Calculated properties

DFT (r2SCAN) run on orthorhombic Ga5 In1 La6 (space group Immm, #71) finished: real permittivity ε′ at 633 nm = -2.4, dielectric loss factor ε″ at 633 nm wavelength = 24
DFT (r2SCAN) run on La12Ni6Te (space group Im-3) finished: real permittivity ε′ at 633 nm = -2.9, dielectric loss factor ε″ at 633 nm wavelength = 17
DFT (r2SCAN) run on orthorhombic Cu1 Y1 Zn4 (space group Pmma, #51) finished: real permittivity ε′ at 633 nm = -2.7, dielectric loss factor ε″ at 633 nm wavelength = 24
DFT (r2SCAN) run on tetragonal Au2 Ga2 La1 (space group P4/nmm, #129) finished: real permittivity ε′ at 633 nm = -4.8, dielectric loss factor ε″ at 633 nm wavelength = 18
DFT (r2SCAN) run on tetragonal Ag1 Au2 Sc2 (space group P4/mbm, #127) finished: real permittivity ε′ at 633 nm = -4.6, dielectric loss factor ε″ at 633 nm wavelength = 12
DFT (r2SCAN) run on tetragonal In1 La2 Ni2 Pt5 (space group P4/mbm, #127) finished: real permittivity ε′ at 633 nm = 0.64, dielectric loss factor ε″ at 633 nm wavelength = 24
r2SCAN+rVV10 run on tetragonal Ba2 Bi4 Pd3 Rh1 (space group P-4m2, #115) finished: real permittivity ε′ at 633 nm = -2.8, dielectric loss factor ε″ at 633 nm wavelength = 8.6
r2SCAN+rVV10 run on hexagonal Au2 P1 Sb1 Sr2 (space group P-6m2, #187) finished: real permittivity ε′ at 633 nm = 18, dielectric loss factor ε″ at 633 nm wavelength = 15
DFT (r2SCAN) run on monoclinic C1 Re2 Si2 Th2 (space group C2/m, #12) finished: real permittivity ε′ at 633 nm = 12, dielectric loss factor ε″ at 633 nm wavelength = 19
r2SCAN+U run on trirutile LiV2F6 finished: real permittivity ε′ at 633 nm = 1.9, dielectric loss factor ε″ at 633 nm wavelength = 0.00
DFT (r2SCAN) run on trigonal In1 Rh2 Te3 (space group P-3m1, #164) finished: real permittivity ε′ at 633 nm = 0.71, dielectric loss factor ε″ at 633 nm wavelength = 19
DFT (r2SCAN) run on hexagonal Ga1 Nb1 Pd1 (space group P6_3/mmc, #194) finished: real permittivity ε′ at 633 nm = -0.43, dielectric loss factor ε″ at 633 nm wavelength = 25